Simulation summary

Compound & Space group & System & Method & Remark & Electron effective mass [m_e] & experiment \\
\hline
Na$_2$SnI$_4$ & No. 65 & - & SCAN+rVV10 & - & 0.44 & - \\
ZrMoWO$_8$ & No. 8 & at 3 GPa & PBEsol & doubtful & 1.09 & - \\
CdMg$_7$S$_6$Se$_2$ & No. 156 & - & HSE06 & - & 0.30 & - \\
C$_5$H$_{10}$N$_2$Se$_2$ & No. 15 & - & rVV10 & - & 2.25 & - \\
GeLi₂S₂Se₂Zn & #42 & - & LDA & doubtful & 0.20 & - \\
antimony pentachloride (SbCl$_5$) & No. 194 & at 0.5 GPa & HSE06+D3 & - & 0.46 & - \\
Na$_3$Ba$_3$As$_2$Bi & No. 189 & at 3 GPa & vdW-DF3-opt2 & - & 0.23 & - \\
Pb$_2$ZnSTe$_2$ & No. 139 & - & r2SCAN & - & 0.20 & - \\
Li2O & P42/mnm & - & PBEsol & - & 0.58 & - \\
MgAg$_2$SnS$_4$ & No. 23 & - & PBEsol & - & 0.43 & - \\
monoclinic silver carbonate & - & -1.5% uniaxial strain along [100] & PBEsol & - & 0.78 & - \\
tetragonal lead titanate & - & +0.75% shear strain between [110] and [001] & PBEsol & doubtful: it relaxed to a cell whose proportions differ from the given one's by over 8% & 0.83 & - \\
AuRhO$_2$ & No. 166 & +5.4% shear strain between [1-100] and [0001] & BLYP & doubtful & 0.47 & - \\
Sr$_4$Ca$_2$SnGeSe$_8$ & No. 12 & +1.2% shear strain between [001] and [010] & PBEsol & doubtful & 0.28 & - \\
Pb$_4$Zn$_2$S$_3$Se$_3$ & No. 12 & - & vdW-DF-cx & doubtful: the gap is so narrow that the bands may be inverted & 0.25 & - \\
BaSrZr$_2$O$_6$ & No. 99 & on the lattice of BaSrTi2O6 & MS2 & - & 0.47 & - \\
Ag2CdSiSe3Te & Cm & at 1.5 GPa & HSE06 & - & 0.14 & - \\
CdTiN$_2$ & No. 33 & on the lattice of ZnTiN2 & SG4 & - & 1.52 & - \\
SnSc2Se2Te2 & C2 & C2 order & revTPSS & - & 0.45 & - \\
Ta$_2$NbPO$_{10}$ & No. 8 & - & SCAN & - & 1.09 & - \\
C$_{10}$H$_3$Br$_2$Cl$_2$IN$_2$ & No. 1 & - & r2SCAN+rVV10 & doubtful & 5.45 & - \\
HfSi$_5$N$_8$ & No. 216 & - & LDA & - & 0.49 & - \\
PdP$_2$F$_{12}$ & No. 2 & on the lattice of PdAs2F12 & rev-vdW-DF2 & doubtful & 5.25 & - \\
ordered In$_{0.4}$Ga$_{0.6}$P & No. 44 & +0.8% biaxial strain in the (100) plane & PBEsol & - & 0.08 & - \\
YTeS & Cm & - & SCAN+rVV10 & - & 0.60 & - \\
theta-alumina & - & - & WC & doubtful: the differences between the cells may be largely numerical noise or rounding & 0.38 & - \\
SrMg$_2$Te$_3$ & No. 164 & - & MS2 & - & 0.29 & - \\
Pb$_2$ZrSnO$_6$ & No. 25 & +1% biaxial strain in the (001) plane & WC & - & 0.34 & - \\
In$_2$GaSe$_2$S & No. 156 & - & GLLB-SC & - & 0.16 & - \\
UBi$_2$O$_6$ & No. 164 & +3% biaxial strain in the (0001) plane & PBEsol+SOC & - & 8.72 & - \\
InGa$_7$Se$_5$S$_3$ & No. 156 & - & rev-vdW-DF2 & - & 0.13 & - \\
wurtzite GaAs & P63mc & -1.5% biaxial strain in the (11-20) plane & MS2 & - & 0.15 & unstrained GaAs (phase not stated): electron mass = 0.067 m_e (zone centre) \\